Simulation summary

a-Ga-Zn-O (cation ratio Ga:Zn = 1:5), H atom (neighbours Zn at 1.60 Å (which has 3 O), Zn at 1.70 Å (3 O); nearest O at 2.72 and 2.73 Å) at an O vacancy holding one H (charge 0; as H on metal; the missing O was bonded to 4 Zn; nearest metals Zn at 1.7 Å, Zn at 2.1 Å, Zn at 2.2 Å, Zn at 2.7 Å and Ga at 3.2 Å)
functional: LAK on r2SCAN geometries
remark: a learned potential made the glass; it may ionize in a larger cell; this form is never the stable one in HSE06
s-projected atomic spin population (PAW sphere): 0.012 electrons

OH- and NH-terminated β-Si3N4(0001) (6.0 OH/nm², 6.0 NH/nm²), reaction O-H* + butanal → O-(butanal·H)*, 1.50 nm² surface unit cell
functional: HSE06-D3(BJ)//r2SCAN+rVV10
remark: r2SCAN+rVV10 missed its lab check on barriers; an unconfirmed saddle; the slab has a lower form
activation energy from the adsorbed state: 0.77 eV
transition-state energy relative to the separated reactants: 0.03 eV

MoOCl4* → MoCl4* + O* on Mo(110) precovered with 7.1 CH3/nm², 1.12 nm² surface supercell
functional: rev-vdW-DF2
remark: the barrier may be too high, as the path starts above the reactants' lowest state; the layer rearranges into a higher form than its reference, and a lower one may exist
length of the breaking Mo-O bond in the transition state: 2.74 Å
magnitude of the imaginary vibrational wavenumber at the saddle point, slab kept rigid: 62 cm⁻¹
q_Bader(ads) at the TS: -2.20 e
ZPVE correction to the forward barrier height: -0.01 eV

bare Ru(0001), reaction [C5H8N]* + Ru(EtCp)2 → EtCp* + [C5H8N]Ru(EtCp)* (Ru(EtCp)2 = bis(ethylcyclopentadienyl)ruthenium) at a full inhibitor layer of pentanenitrile (bound by BuCN → C5H8N* + ½ H2; 2.5 per nm²), 1.57 nm² cell
functional: rev-vdW-DF2//r2SCAN+rVV10
remark: not checked against measurements; from a constrained structure, not a true saddle
transition-state energy relative to the separated reactants: 3.56 eV
activation energy from the adsorbed state: 4.33 eV

monoclinic hafnia, Si_Hf–N_i, charge +2, C1 symmetry, local vibrational mode: the highest of 4
functional: r2SCAN meta-GGA
remark: its lab check passed, but had no case like this
vibrational frequency in the harmonic approximation: 1324 cm⁻¹
harmonic wavenumber after ¹⁴N → ¹⁵N isotopic substitution at the defect N atom: 1296 cm⁻¹
harmonic wavenumber for ²⁸Si → ³⁰Si isotopic substitution at the Si atom of the defect: 1322 cm⁻¹

HfO2:La (Pca2₁, 12.5% cation-site substitution, 3.12% of O sites vacant for charge balance), (111) film, 0% epitaxial strain, one Hf28La4O62 SQS supercell
functional: HSE06 on r2SCAN+rVV10 geometries
remark: not checked against measurements
calculated E_g (counting any defect levels): 5.64 eV

5-atom Co cluster on α-cristobalite SiO2(101) at 4.9 F nm⁻², lowest-energy structure found, unreacted with the surface
functional: rev-vdW-DF2
remark: the same calculation in r2SCAN+rVV10 missed its lab check; rests on an intact structure that is metastable against reacting with the surface; a cluster changed between flat and heaped in this method; the flat form isn't level
E_b/n relative to isolated adatoms (positive = attractive): 2.45 eV
energy required to detach a single atom from the cluster onto the bare surface as an isolated adatom: 3.40 eV
E_form per atom (vs. bulk metal): 2.58 eV
average binding energy per atom of the supported cluster, free-atom reference (positive = bound): 2.59 eV
dissociation energy into adsorbed 3-atom and 2-atom clusters: 3.53 eV

a-In-Zn-O (cation ratio In:Zn = 1:3), In atom (neighbours O at 2.14, 2.17, 2.17, 2.23, 2.30 and 2.35 Å; nearest metal Zn at 3.06 Å; 4.6 Å from the defect) at an O vacancy (charge +1; the missing O was bonded to 1 In and 3 Zn; nearest metals Zn at 1.9 Å, Zn at 1.9 Å, Zn at 2.5 Å, In at 2.6 Å and In at 3.3 Å)
functional: LAK on r2SCAN geometries
remark: a learned potential made the glass; it may ionize in a larger cell; this form is never the stable one in HSE06
s-projected atomic spin population (PAW sphere): 0.002 electrons
n_p↑ − n_p↓ within the atomic PAW sphere: 0.000 electrons
l = 2 spin population in the atom's PAW augmentation sphere: 0.000 electrons

low-density amorphous InGaZnO4 (4.75 g/cm³), Zn atom (neighbours O at 1.92, 2.00 and 2.08 Å; H at 1.67 Å; nearest metal Ga at 2.95 Å; 1.67 Å from the defect) at interstitial H (charge -1; as H on metal; nearest metals Zn at 1.7 Å, In at 2.1 Å, Zn at 2.9 Å, In at 2.9 Å and Ga at 3.3 Å)
functional: LAK ΔSCF on r2SCAN geometries
remark: not checked against measurements; a learned potential made the glass; usually not the lowest form at this charge; without the cell's charged background, about 0.2 eV higher per unit of positive charge
Zn 2p XPS binding energy shift vs. the mean over Zn atoms in the defect-free film: -0.15 eV

diamond cubic silicon (Fd-3m), B_Si–V_Si, charge -1, spin 1, about C3v symmetry, nucleus: Si with 4 Si at 2.36 to 2.37 Å, 3.99 Å from the atom with the most spin, mean of 6 alike
functional: DD-PBE0 on HSE06 geometries
net unpaired spin inside the atomic Voronoi polyhedron: 0.032 electrons

polar o-phase (Pca21) Hf0.5Zr0.5O2 (101) film with 8 layers of metal ions and vacuum on both sides, polar c axis, layer-by-layer Hf/Zr ordering, 4 adsorbed H2O per face per 37 Å² surface unit cell
functional: r2SCAN+rVV10
remark: not checked against measurements; it may have no barrier to the lower form; only metastable
cation sublattice layer spacing L1–L2 (L1 at the positive face of the polarization P): 1.705 Å
cation sublattice layer spacing L2–L3 (L1 at the positive face of the polarization P): 1.856 Å
cation sublattice layer spacing L3–L4 (L1 at the positive face of the polarization P): 1.848 Å
cation sublattice layer spacing L4–L5 (L1 at the positive face of the polarization P): 1.830 Å
cation sublattice layer spacing L5–L6 (L1 at the positive face of the polarization P): 1.840 Å
cation sublattice layer spacing L6–L7 (L1 at the positive face of the polarization P): 1.836 Å

a-InGaZnO (In:Ga:Zn = 1:2:1), O atom (bonded to 3 In; to 4 In without the defect; 3.28 Å from the defect) at an O vacancy holding one H (charge -1; as H on metal; the missing O was bonded to 3 In and 1 Ga; nearest metals Ga at 2.3 Å, In at 2.3 Å, In at 2.4 Å, In at 2.5 Å and Zn at 3.1 Å)
functional: r2SCAN meta-GGA
remark: not checked against measurements; a learned potential made the glass; it may ionize in a larger cell; metals trap two of the electrons, and in HSE06 such forms are almost never as stable as charge +1; includes a lasting rearrangement of the glass; without the cell's charged background, about 0.2 eV higher per unit of positive charge; with the core hole its sign may differ
O 1s XPS binding energy shift (initial-state approximation) referenced to the mean of all O sites in the defect-free film: -0.25 eV
initial-state O 1s core-level binding energy shift relative to the same atom in the defect-free structure: -0.15 eV

amorphous In-Ga-Zn oxide (In:Ga:Zn = 10:1:1), O atom (neighbours Zn at 1.94 Å (which has 4 O), Ga at 1.99 Å (5 O), In at 2.19 Å (6 O), In at 2.37 Å (6 O); 1.52 Å from the defect) at an O vacancy (charge +2; the missing O was bonded to 3 In and 1 Zn; nearest metals Zn at 2.1 Å, In at 2.2 Å, In at 2.3 Å, In at 2.3 Å and Ga at 3.4 Å), 1 eV broadening, energy scale calibrated to ZnO's measured peak
functional: r2SCAN with half a core hole
remark: such values missed their lab check; a learned potential made the glass
O K-edge XANES onset energy at σ = 0.25 Mb: 532.00 eV
spectral centroid E_c of the oxygen K-edge absorption in the range 528 to 548 eV: 538.65 eV
X-ray absorption peak energy E_p (O K edge, 1st of 2 peaks): 534.4 eV
energy of the 2nd of 2 maxima in the oxygen K-edge X-ray absorption spectrum: 539.6 eV

gaseous YBr2
functional: ωB97M-V//PBE0-D3(BJ)
spin multiplicity of the lowest-energy spin state: 2

H-free amorphous silicon oxycarbide with 9 at.% C (Si42C10O64 model), one CO molecule, most stable site in a single supercell, center 3.23 Å from the nearest unperturbed host atom, shortest guest–host distance d(C–O) = 3.12 Å
functional: r2SCAN+rVV10
remark: not checked against measurements; the glass is a bond-switching model; for the intact gas, which may also react with the glass
incorporation energy E_inc (free-gas reference, negative means bound): -0.34 eV
zero-point energy (ZPE) contribution to the energy of solution: 0.02 eV

gas-phase reaction AuCl(CNMe) → AuCl + CNMe, CNMe: methyl isocyanide
functional: PBE0-D3(BJ)
length of the Au-C bond to the dissociating ligand before dissociation: 1.902 Å
total Mayer-Wiberg bond order to the leaving ligand: 0.73
relaxed force constant of the bond that breaks: 319 N/m
sum of Bader atomic charges over the leaving ligand in the reactant: 0.17 e
electronic dissociation energy with fragments kept at their geometries in the reactant: 277 kJ/mol

the reaction COOH* → CO* + OH* on Rh(111)
functional: optB88-vdW//rev-vdW-DF2
remark: not checked against measurements
energy change of the surface reaction, each species adsorbed on its own: -0.51 eV

Ca/Ti co-substituted wurtzite GaN with cation-site fractions of 4.17% Ca and 4.17% Ti, stress-free, one Ga44Ca2Ti2N48 SQS, most favourable unconstrained ferroelectric reversal path identified in a cell of 48 f.u.
functional: r2SCAN+rVV10
volume per cation site (TS): 23.70 Å^3
c/a at the transition state: 1.643
calculated E_g (at the transition state): 2.17 eV

Sb interstitial in carbon-doped oxide (SiCOH) with CH3:Si = 2:3, ensemble mean over amorphous models, lowest-energy site in each
functional: r2SCAN+rVV10 on r2SCAN geometries
remark: not checked against measurements; the glass is a bond-switching model
(2+/1+) charge transition level above the VBM: 0.31 eV
(1+/0) charge transition level above the VBM: 2.50 eV
(0/1−) charge transition level above the VBM: 4.66 eV

gaseous RhO2⁺, singlet, cation of: rhodium dioxide
functional: ωB97X-D3(BJ)
harmonic frequency 1 of 3 (lowest to highest): 202 cm⁻¹
harmonic frequency 2 of 3 (lowest to highest): 829 cm⁻¹
harmonic frequency 3 of 3 (lowest to highest): 861 cm⁻¹

amorphous Ta2O5 with 4.7×10¹⁴ OH/cm², reaction Ru(tmm)(CO)3 → Ru(tmm)(CO)2* + CO (Ru(tmm)(CO)3 = tricarbonyl(trimethylenemethane)ruthenium) at a full inhibitor layer of aniline (bound by aniline + OH* → C6H6N* + H2O; 3.9 per nm²), less one molecule per cell,, in-plane cell area 1.27 nm², pressure of the gas 10 Pa
functional: transition-state theory on r2SCAN+rVV10
remark: not checked against measurements; one patch of a glass that a learned potential made; the slab has a lower form; with estimated vibrations
lg(r_net / s⁻¹) per site, competing pathways excluded, T = 150 °C: -17.7
lg(r_net / s⁻¹) per site, competing pathways excluded, T = 250 °C: -14.5
lg(r_net / s⁻¹) per site, competing pathways excluded, T = 350 °C: -12.3

In in place of one Si atom 1.5 Å below the Si-terminated IrSi(011) surface, axes b < a < c
functional: r2SCAN+rVV10 on rescaled rev-vdW-DF2 geometries
remark: the same calculation in rev-vdW-DF2 missed its lab check on pure metals; metastable, as the impurity lies lower away from the site; reference state: a whole plane shifted sideways, so it may depend on the slab's size
ΔE_seg (this site minus the equivalent site at 4.5 Å depth): 0.15 eV

dissociation of adsorbed CH3OH into CH2OH* and H* on Si-terminated C54 TiSi2(111)
functional: r2SCAN+rVV10//rev-vdW-DF2
remark: not checked against measurements
energy change of the surface reaction, each species adsorbed on its own: 0.19 eV

Cu_n cluster (n = 3) on a clean wurtzite ZnO(10-10) slab, lowest-energy structure found, unreacted with the surface
functional: rev-vdW-DF2
remark: the same calculation in r2SCAN+rVV10 missed its lab check
E_b/n relative to isolated adatoms (positive = attractive): 0.67 eV
energy required to detach a single atom from the cluster onto the bare surface as an isolated adatom: 0.83 eV
E_form per atom (vs. bulk metal): 1.14 eV
average binding energy per atom of the supported cluster, free-atom reference (positive = bound): 2.46 eV